Simulation summary

Task: estimate the r2SCAN+U result for AlLi₄Mg₂Mn₂O₁₂Sc₃ (space group P2).
Answer: E_f -2.95 eV/atom